With PET-OMAD-S (machine-learned potential), we obtain for ordered SrMgSi0.5Ge0.5 (space group #99) a formation energy of -0.50 eV/atom.

With LDA, we obtain for ordered Zr0.5Ti0.5Te2Br2 (space group #5) a formation energy of -1.02 eV/atom.